Simulation summary

When the reaction O-AlMeCl* + H2O → O-AlCl(OH)* + CH4 (co-reactant's ligand exchange; following O-H* + AlMe2Cl → O-AlMeCl* + CH4; the grafted Al is bonded to one O and one OH of the surface) on hydroxylated monoclinic HfO$_{2}$($\bar{1}$11) surface with terminal and bridging OH densities of 2.3 and 2.3 nm⁻², respectively (1.31 nm² cell) is calculated with transition-state theory on rev-vdW-DF2//r2SCAN+rVV10 (remark: r2SCAN+rVV10 missed its lab check on barriers; a higher saddle may lie on the way; a lower path may exist; the barrier may be largely the molecule's release from another site), the log10 of the number of barrier crossings per second per free site from the gas at 1 Torr, 300 °C is -1.9, the log10 of the number of barrier crossings per second per free site from the gas at 1 Torr, 400 °C is -1.4, the log10 of the surface reaction rate constant in s⁻¹, starting from the adsorbed state, at 100 °C is -8.8, the log10 of the surface reaction rate constant in s⁻¹, starting from the adsorbed state, at 200 °C is -4.2, the log10 of the surface reaction rate constant in s⁻¹, starting from the adsorbed state, at 300 °C is -1.2 and the log10 of the surface reaction rate constant in s⁻¹, starting from the adsorbed state, at 400 °C is 0.9. We ran PBEsol on Pca2₁ Hf$_{0.5}$Zr$_{0.5}$O$_{2}$ with 3.12% Mg on cation sites, compensated by vacancies on 1.56% of O sites ((001) film at +1% biaxial strain, one quasi-random Zr16Hf15MgO63 cell, uniform polarization reversal with the polar and spacer layers swapping roles) (remark: the same calculation in r2SCAN+rVV10 missed its lab check; real films switch at far lower fields) and found that its homogeneous-switching coercive field from the path's steepest slope, forward is 25.7 MV/cm and its intrinsic switching field from the maximum slope of the energy path, backward is 30.3 MV/cm. When the ligand transfer O* + TiF4 → O-TiF3* + F*, which hands F to a top Al atom (originally bonded to 3 O) on bare α-Al2O3(0001) (1.37 nm² cell) is calculated with transition-state theory on rev-vdW-DF2//r2SCAN+rVV10 (remark: not checked against measurements; a higher saddle may lie on the way), the log10 of the surface reaction rate constant in s⁻¹ at 150 °C, from the adsorbed state is 12.0. We ran HISS on the C$_{\mathrm{Si}}$-C$_{\mathrm{Si}}$ complex in Si (net spin 0 μB at charge 0 and 1 μB at charge -1) (remark: the spin is unsure; may be a broken-symmetry spin state; the pair isn't bound at some charges) and found that its mass-weighted structural difference ΔQ = (Σ m$_{i}$ ΔR_i²)^½ between charge states 0 and -1 is 0.92 amu^½ Å and its largest shift in atomic position between the relaxed 0 and -1 charge states is 0.08 angstrom. We ran r2SCAN on SiO$_{2}$ (P4$_{2}$/mnm) (rutile-type structure, in tension along [110], other stresses relaxed) (remark: past the first instability in r2SCAN) and found that its transverse strain along [001] at 20% tensile strain is -3.8 %. We ran r2SCAN+rVV10 on monoclinic (P21/c) HfO2 with Sr on 3.12% of the cation sites and W on 3.12% of the cation sites (stress-free, one quasi-random Hf30SrWO64 cell) and found that its monoclinic angle is 99.1 ° and its V per cation is 34.41 Å³. When a neutral Mg atom on Al's site in clean AlN(11$\bar{2}$0) slab (1.07 nm² cell) is calculated with RPBE//r2SCAN+rVV10 (remark: r2SCAN+rVV10 missed its lab check), the E$_{seg}$(5→1), negative when segregation is favoured is -1.03 eV, the segregation energy from the fifth atomic layer to the second atomic layer (negative if favourable) is -0.09 eV and the segregation energy from the fifth atomic layer to the fourth atomic layer (negative if favourable) is 0.04 eV. When a 3-atom W cluster on bare C54-TiSi$_{2}$(001) is calculated with r2SCAN+rVV10 (remark: the thin slab distorts; the surface is metastable, as it has a lower form; this method missed its lab check; reactions weren't searched for, so a lower one may exist), the ΔE (surface-bond-breaking vs lowest-energy intact configuration) is -3.28 eV. When the reaction H(surface) + 1/2 F2(g) → F(surface) + 1/2 H2(g) on diamond(111), with one H on each top C atom, after replacing 18.3 H per nm² by F (0.88 nm² cell) is calculated with HSE06//r2SCAN+rVV10 (remark: r2SCAN+rVV10 missed its lab check on metals), the average reaction energy from zero to this coverage is -1.54 eV. We ran HSE06 on vanadium (V, which isn't a vacancy) on Ti's site in anatase TiO2 (I41/amd) (charge 0, spin 1/2, about Cs symmetry, nucleus: O with 2 Ti at 1.91 to 1.97 Å and 1 V at 1.95 Å, 1.95 Å from the atom with the most spin, mean of 2 alike) and found that its a$_{iso}$(¹⁷O) is 2.17 MHz, its ¹⁷O anisotropic HFCC A$_{aniso}$ (A∥ = A$_{iso}$ + 2A_aniso) is -3.65 MHz, its ¹⁷O NQCC is -1.86 MHz, its EFG asymmetry parameter η is 0.36, its Voronoi spin population of the atom is 0.016 electrons and its p contribution to the site's PAW-sphere spin magnetisation is 0.004 electrons. We ran HSE06 on r2SCAN geometries on an additional gallium atom in the amorphous HfO$_{2}$ matrix (mean over cells' lowest sites) (remark: not checked against measurements; a learned potential made the glass; charge or spin leaves the guest in some cells) and found that its charge-state transition level (0/1+) referenced to the VBM is 4.32 eV. When the reaction MoH2(EtCp)2* → MoH(EtCp)2* + H* on Mo(110) precovered with 9.1 CO per nm² (1.75 nm² cell) is calculated with r2SCAN+rVV10//rev-vdW-DF2 (remark: the same calculation in rev-vdW-DF2 missed its lab check on clean surfaces' barriers; an adsorbate's ring lies on the surface, and has nearly left its metal; an adsorbed state may be short-lived), the activation energy from the adsorbed reactant is 0.38 eV.